r2SCAN predicts that the (11-20) surface of NaAgCdSe2 (space group P3m1) (8.7 Å film) has an ionization potential of 5.20 eV. rev-vdW-DF2 gives NbW3Mo2 (space group P4/mmm) (remark: doubtful: it includes the strain energy of another functional's geometry) a ΔH_f of -0.05 eV atom⁻¹. r2SCAN gives the (100) surface of tetragonal CrB (space group I41/amd) (5.8 Å film) (remark: doubtful: it includes the strain energy of another functional's geometry) an E_surf of 3.82 J/m2. PBEsol gives the (10-10) surface of EuCdSn (space group P63mc) (8.5 Å film) an average nearest-neighbor distance of 3.042 Å, a z_max − z_min of the slab's atomic positions of 7.299 Å and a minimum distance between any two atoms of 2.882 Å. r2SCAN+SOC gives La2Sc (space group R32, rhombohedral) a DOS within ~0.4 eV of E_F of 1.498 states/eV per atom. PBEsol+SOC gives the CrIr(101) surface (space group P4/mmm, tetragonal) (slab thickness = 6.4 Å) (remark: doubtful) a work function of 5.18 eV. LDA gives the thallium chloride(001) surface (space group Fm-3m, cubic) (slab thickness = 15.8 Å) (remark: doubtful: it includes the strain energy of another functional's geometry) an E_surf of 0.15 J/m2. HSE06 predicts that a neutral Pd interstitial in Ba6PdAg5 (space group C2/m) (36-atom cell) has a DOS within ~0.4 eV of E_F of 0.643 states/eV per atom. r2SCAN gives neutral P on the As site (P(As)) in AsGa3PSb (space group P-4m2, tetragonal) (supercell of 24 atoms) an average outward displacement of the defect's nearest neighbors of -0.061 Å and a largest host-atom relaxation distance of 0.068 Å. HSE06 gives PtSrZn (space group P63/mmc, hexagonal) a calculated energy gap of 0.00 eV. PBEsol gives the ordered Hf1.5Zr0.5BiP(11-20) surface (space group P3m1, trigonal) (slab thickness = 3.8 Å) an E_surf of 1.24 J/m2. HSE06 gives the BaCaPb(101) surface (space group P4/nmm, tetragonal) (slab thickness = 13.3 Å) an ionization potential of 3.79 eV. WC gives ordered Ge0.375Sn0.625 (space group I-42m, tetragonal) a DOS within ~0.4 eV of E_F of 0.084 states/eV per atom. r2SCAN+SOC predicts that the ordered ScSe0.8S0.2(110) surface (space group I4/m, tetragonal) (slab thickness = 12.0 Å) has a DOS within ~0.2 eV of E_F of 0.486 states/eV per atom. r2SCAN predicts that the AuSi2Y2(100) surface (space group P4/mbm, tetragonal) (slab thickness = 13.6 Å) has a work function of 3.00 eV. PET-OMat-S (machine-learned potential) predicts that the Hg3Sr(0001) surface (space group P63/mmc, hexagonal) (slab thickness = 7.6 Å) has an E_surf of 0.39 J/m2. r2SCAN gives the Nb2Pt(101) surface (space group I4/mcm, tetragonal) (slab thickness = 6.0 Å) an average nearest-neighbor distance of 2.608 Å, a z_max − z_min of the slab's atomic positions of 4.308 Å and a minimum distance between any two atoms of 2.574 Å. r2SCAN gives a neutral W vacancy in WRuNi2 (space group P4/mmm) (32-atom cell, from the pure elements) a defect formation energy of 1.38 eV. BEEF-vdW gives Ag5O6Pb2 (space group P-31m, trigonal) a DOS within ~0.4 eV of E_F of 0.108 states/eV per atom. r2SCAN gives Au incorporated on the Ta sublattice (Au(Ta)) (12-fold site) in B2Ta3 (space group P4/mbm, tetragonal) (sublattice concentration 1/18) a substitution energy E_sub of 1.82 eV. HSE06 gives the CN2Ti2V(110) surface (space group I4/mmm, tetragonal) (slab thickness = 8.3 Å) (remark: doubtful: it includes the strain energy of another functional's geometry) an E_surf of 1.45 J/m2. r2SCAN predicts that AgBaFSe (space group P4/nmm, tetragonal) has a calculated widest band gap in the vicinity of the Fermi level of 1.751 eV and a calculated electronic gap between occupied and empty levels of 1.751 eV. rev-vdW-DF2 gives the InLa2Zn(110) surface (space group P4/mmm, tetragonal) (slab thickness = 8.0 Å) a work function of 3.37 eV. r2SCAN gives P incorporated on the O sublattice (P(O)) (site 1 of 4) in GeO8TiZr2 (space group Cmm2, orthorhombic) (sublattice concentration 1/16) a total spin moment m_s of the cell of 0.999 μ_B and a largest single-site spin moment (m_max) of 0.400 μ_B.